Simulation summary

At the PET-OMat-S (machine-learned potential) level, triclinic MgCa3As2N6 [No. 1] shows a transverse speed of sound in a polycrystal of 3.593 km/s and an elastic Debye temperature of 488.3 K.
At the MACE-MPA-0 (machine-learned potential) level, TlInPBi [Cc] shows a transverse speed of sound in a polycrystal of 1.341 km/s and an elastic Debye temperature of 139.7 K.
At the r2SCAN level, orthorhombic ordered Al0.4Ga0.6N [No. 44] shows a transverse speed of sound in a polycrystal of 4.879 km/s and an elastic Debye temperature of 725.2 K.
At the PET-MAD-S 1.6 (machine-learned potential) level, YScInGaN4 [Pm] shows a transverse speed of sound in a polycrystal of 2.916 km/s and an elastic Debye temperature of 396.9 K.
According to PBEsol, Al5As2Sb3 [R3m] has a transverse speed of sound in a polycrystal of 2.807 km/s and an elastic Debye temperature of 311.6 K.
According to PBEsol, monoclinic Pb2K2S3 [No. 12] has a transverse speed of sound in a polycrystal of 1.478 km/s and an elastic Debye temperature of 154.2 K.
According to PET-MAD-S 1.6 (machine-learned potential), triclinic IrCdRbIBr3Cl2 [No. 1] has a transverse speed of sound in a polycrystal of 1.193 km/s and an elastic Debye temperature of 123.0 K.
According to PBEsol, orthorhombic PdCs2Se2 [No. 71] has a transverse speed of sound in a polycrystal of 1.389 km/s and an elastic Debye temperature of 147.5 K.
At the PBEsol level, monoclinic Ga2Se2S [No. 8] shows a transverse speed of sound in a polycrystal of 1.849 km/s and an elastic Debye temperature of 206.9 K.
At the r2SCAN level, triclinic CaBa2B2Te2Se4 [No. 2] shows a transverse speed of sound in a polycrystal of 1.659 km/s and an elastic Debye temperature of 175.9 K.
At the PBEsol level, Fe3Al2Si [P4/mmm] (remark: doubtful: it relaxed to a cell whose proportions differ from the given one's by over 8%) shows a transverse speed of sound in a polycrystal of 4.508 km/s and an elastic Debye temperature of 669.7 K.
According to LDA, Sn3Pb3Si4Ge2 [Cm] has a transverse speed of sound in a polycrystal of 2.404 km/s and an elastic Debye temperature of 264.6 K.
According to PET-OMat-S (machine-learned potential), tetragonal Cs4Sr4P2BiAs [No. 107] has a transverse speed of sound in a polycrystal of 1.338 km/s and an elastic Debye temperature of 126.8 K.
At the PET-MAD-S 1.6 (machine-learned potential) level, Cs2KLa3TeSe5 [Cm] shows a transverse speed of sound in a polycrystal of 2.041 km/s and an elastic Debye temperature of 203.9 K.
According to PBEsol, monoclinic ordered Mg0.8Hg0.2O [No. 12] has a transverse speed of sound in a polycrystal of 3.467 km/s and an elastic Debye temperature of 527.0 K.
According to PBEsol, monoclinic ordered Ta0.5Nb0.5As [No. 7] has a transverse speed of sound in a polycrystal of 3.114 km/s and an elastic Debye temperature of 400.4 K.